Formula & Symmetry & Functional & Elastic constant C$_{11}$ [GPa] & Elastic constant C$_{12}$ [GPa] & Elastic constant C$_{44}$ [GPa] \\
\hline
AlCrNiRu & F$\bar{4}$3m & DFT (r2SCAN) & 282 & 168 & 144 \\